1. NiTaO4 (I41md): r²SCAN+rVV10 (remark: doubtful: it includes the strain energy of another functional's geometry) energy of formation -2.2 eV/atom
2. Sn2Ge2RuP4 (P1): PET-OMat-S (machine-learned potential) transverse speed of sound in a polycrystal 3.095 km/s, elastic Debye temperature 373.2 K